DFT results

K2Mg(TeO3)2 [#166] by r2SCANh => calculated least direct gap 5.10 eV, calculated band gap with spin-orbit coupling 5.08 eV, density 4.13 g/cm³
MnZnB4 (manganese zinc boride) [#55] by a learned potential, quasi-harmonic to first order, on a structure that the potential relaxed and DFT didn't => mean linear thermal expansion at 300 K by a learned potential 8.0 10⁻⁶/K, mean linear thermal expansion from 300 to 1000 K by a learned potential 10.1 10⁻⁶/K, mean Grüneisen parameter at 300 K by a learned potential 1.30, thermal pressure coefficient at 300 K by a learned potential 4.11 MPa/K, thermal expansion along a at 300 K by a learned potential -1.9 10⁻⁶/K, thermal expansion along b at 300 K by a learned potential 15.5 10⁻⁶/K
InSe [Pnnm] by r2SCAN+rVV10 => net magnetic moment 0.00 μB per atom
BaScO2(OH) [Pm] by DD-r2SCANH with spin-orbit coupling => excess of the least direct gap over the band gap by DD-r2SCANH 0.35 eV
MgRh6As4 (magnesium rhodium arsenide) [#166] by DFT-r2SCAN => density 8.36 g/cm³, energy above competing phases 223 meV/atom, cohesive energy 4.54 eV/atom, states at Fermi level 0.58 per eV per atom
ThGe2 [Cmmm] by DFT-r2SCAN => formation energy -0.67 eV per atom
BaPb2S3 (barium lead sulfide) [#59] by r2SCAN+rVV10 => mean mass of the heavier carrier 0.60 mₑ
CuPO2F2 [Cmcm] by r2SCAN+rVV10 => net magnetic moment 0.00 μB per atom